| Crystal | Symmetry | System | Method | Result |
|---|---|---|---|---|
| (100)-oriented barium sulfate surface | Pnma | t_film = 13.3 Å | vdW-DF3-opt1 | ionization energy 5.35 eV |
| Si2C3 | Cm | neutral C vacancy (site 3 of 6), 50-atom cell | r²SCAN | largest displacement magnitude among host-lattice atoms 0.333 Å |
| NbCoB2 | Pnma | (010) surface, 4.7 Å film | r²SCAN+rVV10 | mean density of states in a window of roughly ±0.2 eV centred on EF 0.746 states/eV per atom |
| In₂GaAlS₆ | C2/c | - | HSE03 | theoretical band gap 2.12 eV |